rVV10 run on monoclinic Mo4Cr2S4AsSe7 (Pm), close pair (remark: doubtful) finished: net spin magnetic moment per cell = 0.180 μ_B, largest atomic spin magnetic moment = 1.381 μ_B
DFT-LDA run on hexagonal ordered In0.5Ga0.5Se (P-6m2), neutral indium-on-selenium antisite (site 1 of 4), 48-atom cell (remark: doubtful) finished: net spin magnetic moment per cell = 0.364 μ_B, largest atomic spin magnetic moment = 0.067 μ_B
mBEEF run on Sr2Rh3AgSb4 (P-4m2), Ru substituting for Rh (4-fold site), 16.7% Ru (remark: doubtful) finished: net spin magnetic moment per cell = 1.105 μ_B
DFT (PBEsol) run on triclinic In3N2P (P1), germanium replacing nitrogen (site 3 of 4), 1 in 8 (remark: doubtful) finished: net spin magnetic moment per cell = 0.197 μ_B, largest atomic spin magnetic moment = 0.077 μ_B
HSE06 hybrid DFT run on tetragonal Ra2ScCuO4 (P4/mmm), tin replacing scandium, 1 in 4 (remark: doubtful) finished: net spin magnetic moment per cell = 0.250 μ_B, largest atomic spin magnetic moment = 0.005 μ_B
r2SCAN+rVV10 run on rhombohedral CaMn2SnO6 (R3), cobalt replacing manganese (site 2 of 2), 1 in 8 finished: net spin magnetic moment per cell = 30 μ_B, largest atomic spin magnetic moment = 4.059 μ_B
DFT-LDA run on cubic HfVMn4 (F-43m), tantalum replacing hafnium, 1 in 4 (remark: doubtful) finished: net spin magnetic moment per cell = 0.027 μ_B, largest atomic spin magnetic moment = 0.002 μ_B
rSCAN run on cubic WSnO4 (P213), indium replacing tin, 1 in 4 finished: net spin magnetic moment per cell = 1 μ_B, largest atomic spin magnetic moment = 0.432 μ_B
PBEsol+SOC run on rhombohedral CdCN2 (R-3m), iridium replacing cadmium, 1 in 8 (remark: doubtful) finished: net spin magnetic moment per cell = 0.191 μ_B, largest atomic spin magnetic moment = 0.047 μ_B
vdW-DF2 run on alpha-AgGaO2 (R-3m), Se substituting for Ag, 1 in 7 (remark: doubtful) finished: net spin magnetic moment per cell = 0.180 μ_B, largest atomic spin magnetic moment = 0.058 μ_B
r2SCAN meta-GGA run on monoclinic KTaO3 (C2/m), neutral interstitial lithium, 30-atom cell finished: net spin magnetic moment per cell = 1 μ_B
DFT (PBEsol) run on Sc2V2GeSi (P4mm), neutral Sc vacancy (9-fold site), 24-atom cell (remark: doubtful) finished: net spin magnetic moment per cell = 0.000 μ_B
BEEF-vdW run on InGa3TeSe3 (P1), P substituting for Se (site 6 of 6), 1 in 12 (remark: doubtful: the moment doesn't fit the electron count, so bands are partly filled on this k-mesh) finished: net spin magnetic moment per cell = 0.555 μ_B, largest atomic spin magnetic moment = 0.048 μ_B
r2SCAN meta-GGA run on trigonal InGaAl4P6 (P3m1), neutral phosphorus vacancy (site 6 of 6), 36-atom cell (remark: doubtful) finished: net spin magnetic moment per cell = 1 μ_B
r2SCAN meta-GGA run on Sr2SnO4 (Cmce), V substituting for Sr, 8.33% V finished: net spin magnetic moment per cell = 3 μ_B
OFR2 run on tetragonal RbNiC2N2Cl (I4/mmm), neutral carbon-on-chlorine antisite, 28-atom cell finished: net spin magnetic moment per cell = 3.001 μ_B, largest atomic spin magnetic moment = 1.526 μ_B